First-principles data

At the r2SCAN ΔSCF on r2SCAN+rVV10 geometries level, a surface In atom (bonded to 4 O, and to O of the adsorbate; 0.9 Å below the adsorbate-free surface's top heavy atom) beside adsorbed atomic O on In2O3(111) (bixbyite, clean surface) (coverage 0.56 per nm²) (remark: a bond of the surface opens) shows a XPS chemical shift of In 3d5/2 from the substrate component of -0.28 eV, an initial-state component of the In 3d5/2 binding energy shift with respect to the substrate line of -0.40 eV and a final-state contribution to the In 3d5/2 core-level shift relative to the substrate peak of 0.12 eV.